DFT results

Formula	Symmetry	Case	Method	Remark	Result
ordered In0.5Ga0.5N	Cm	(010) surface plane, slab thickness = 6.7 Å	PBEsol	-	IP 5.55 eV
In2SeS	Cm	sheet, 2 layers	PBE+D3(BJ)	-	theoretical lowest direct bandgap 1.248 eV
β-Y2Si2O7	C2/m	(110) surface, 16.3 Å film	LDA	-	IP 6.65 eV
elpasolite Cs2NaScF6	Fm-3m	-	PBEsol	doubtful	theoretical energy gap 7.07 eV
TiSnO4	I-4m2	Sn-site Ta (TaSn), 1/5 substitution	vdW-DF-cx	doubtful: it includes the strain energy of another functional's geometry	ΔE_sub -4.26 eV
Ge2PbSiN4O2	P1	-	MACE-MPA-0+D3(BJ) (machine-learned potential)	-	atomic volume 14.5 Å^3/atom
NiCuAl2	P4/mmm	-	AM05	-	theoretical energy gap 0.00 eV
KSn2Cl5	Fmmm	-	B3LYP	-	theoretical max. energy gap near EF 4.353 eV; theoretical energy gap between occupied and unoccupied states 4.353 eV
fcc Ag	-	neutral C interstitial (C_i), 27-atom cell, μi = μi(pure element)	WC	doubtful: it includes the strain energy of another functional's geometry	ΔEf 3.61 eV
Ru2NiAl3	Cmmm	(010) surface plane, slab thickness = 12.3 Å	PBEsol	-	average nearest-neighbor distance 2.514 Å; height difference between the highest and lowest nuclei in the film 10.33 Å; shortest nearest-neighbor distance 2.467 Å
KNaTe	Pnma	(001) surface, 9.2 Å film	HSE06@PBE	-	IP 3.96 eV
TiW7	Cmmm	(010) surface plane, slab thickness = 6.7 Å	r2SCAN	-	theoretical energy gap 0.00 eV